First-principles data

[r²SCAN+rVV10//rev-vdW-DF2] layer of atomic chlorine adsorbed on the silicon-terminated (10-11) face of hexagonal MoSi2, periodic surface cell of 1.07 square nanometres (remark: not checked against measurements; the surface itself rearranges; at best metastable in rev-vdW-DF2; may be far too high, as forms that rebuild the surface were set aside): mean formation energy per adsorbate (13.1 per nm², against Cl2(g)) = -1.58 eV
[r2SCAN meta-GGA] pristine In–O bond near the a-SiO2/a-InGaZnO4 interface (structural model 2), 0.2 Å into the amorphous SiO2 from interface 2, total charge 0, reaction: In-O + H2 → In-H + H-O (remark: one path at one site in one model; may include a change elsewhere in the stack; not checked against measurements): forward barrier = 1.32 eV, reverse barrier = 0.17 eV, reaction energy (final less initial state) = 1.15 eV
[ωB97X-D3(BJ)] the gas-phase ligand exchange ReF6 + Al(CH3)3 → Re(CH3)F5 + Al(CH3)2F: Re-F distance (reacting bond in the first reactant) = 1.82 Å, Re-F Mayer bond order (reacting bond in the first reactant) = 1.07, Hirshfeld charge on the Re in the first reactant = 0.92 e, Al-C distance (reacting bond in the second reactant) = 1.96 Å, Al-C Mayer bond order (reacting bond in the second reactant) = 1.05, Hirshfeld charge on the Al in the second reactant = 0.59 e
[DD-r²SCAN] 4H-silicon carbide [P6_3mc], complex formed by substitutional phosphorus on the silicon site and substitutional nitrogen on the carbon site, energetically preferred configuration in each charge state (remark: the pair may not be bound; not checked against measurements): lowest principal value of the elastic dipole (positive if it expands the crystal) (charge +2, Fermi level at the valence band top) = -13.2 eV, middle principal value of the elastic dipole (positive if it expands the crystal) (charge +2, Fermi level at the valence band top) = -4.1 eV, highest principal value of the elastic dipole (positive if it expands the crystal) (charge +2, Fermi level at the valence band top) = -3.8 eV
[r²SCAN+rVV10] clean rutile SnO2(110), surface Sn atom (bonded to 5 O, and to O of the adsorbate; 1.4 Å below the adsorbate-free surface's top heavy atom) beside the adsorbed product of the step MoO2Cl2 → MoO2Cl* + Cl*, surface coverage 0.78 nm⁻² (remark: the product may have lower forms): shortest bond length Sn-O = 2.03 Å, longest bond length Sn-O = 2.12 Å, bond length Sn-O (to the adsorbate) = 2.15 Å
[ωB97M-V//ωB97X-D3(BJ)] gas-phase dissociation Ru(allyl)2⁻ → Ru(allyl) + allyl⁻ (remark: not checked against measurements): dissociation energy at 0 K = 3.70 eV
[r²SCAN on HSE06 geometries] beta-Si3N4 [P63/m], Fe on Si's site, charge -2, spin 2, about Cs symmetry, nucleus: Si with 4 N at 1.66 to 1.76 Å, 3.14 Å from the atom with the most spin, mean of 2 alike (remark: the isotropic part lacks core polarization): isotropic ²⁹Si hyperfine coupling a = -4.12 MHz, axial ²⁹Si hyperfine coupling b (A∥ = a + 2b) = -0.47 MHz
[transition-state theory on ωB97M-V//r²SCAN+rVV10] amorphous Al2O3 with 7.2 OH/nm², H2 adsorbed on a full inhibitor layer of iodoethane (bound by EtI + H* → C2H5* + HI; 4.5 per nm²), 1.11 nm² periodic slab model (remark: r2SCAN+rVV10 missed its lab check on layers' densities and losses; one patch of a glass that a learned potential made; the slab has a lower form): Arrhenius activation energy of molecular desorption (250 °C) = 0.06 eV, log10 of the rate constant of molecular desorption in s⁻¹ (150 °C) = 12.4, log10 of the rate constant of molecular desorption in s⁻¹ (250 °C) = 12.6, log10 of the rate constant of molecular desorption in s⁻¹ (350 °C) = 12.7, log10 of the rate constant of molecular desorption in s⁻¹ (450 °C) = 12.7